Cd2GeO4 (I4/mmm) / r2SCAN meta-GGA / electron effective mass m*: 0.20 m0 [expt.: Cd2GeO4 (amorphous): electron mass 0.33 m_e]
CrTeCl (P3m1, No. 156) / r2SCAN+rVV10 / electron effective mass m*: 1.24 m0
LuSeCl (Pmmn, No. 59) / r2SCAN+rVV10 / electron effective mass m*: 1.05 m0
SrSnS2 (Pm) / r2SCAN meta-GGA / electron effective mass m*: 0.16 m0
scotlandite (lead sulfite) / r2SCAN meta-GGA / electron effective mass m*: 0.76 m0
Li2AgSb (lithium silver antimonide) (F-43m, No. 216) / r2SCAN meta-GGA / electron effective mass m*: 0.15 m0
Ga4GeSiS4 (R3m, No. 160) / r2SCAN+rVV10 / electron effective mass m*: 0.40 m0
SiS2-type beryllium iodide / r2SCAN+rVV10 / electron effective mass m*: 0.89 m0
scheelite-type YAsO4 (I41/a) / r2SCAN meta-GGA / electron effective mass m*: 0.55 m0
PdSCl2 (P-1, No. 2) / r2SCAN+rVV10 / electron effective mass m*: 1.45 m0
aluminum arsenate (AlAsO4) (I4_1md, No. 109) / r2SCAN meta-GGA / electron effective mass m*: 0.35 m0
CuScSe2 (copper scandium selenide) (P3m1, No. 156) / r2SCAN meta-GGA / electron effective mass m*: 0.77 m0
GaTeI (Pmn2_1, No. 31) / r2SCAN+rVV10 / electron effective mass m*: 0.36 m0
CsLaCdTe3 (Cmcm) / r2SCAN+rVV10 / electron effective mass m*: 0.71 m0
Ca5Sb2O2 (Pbam) / r2SCAN, without spin-orbit coupling / electron effective mass m*: 0.38 m0
CsCuMgSe2 (cesium copper magnesium selenide) (I-4m2, No. 119) / r2SCAN meta-GGA / electron effective mass m*: 0.23 m0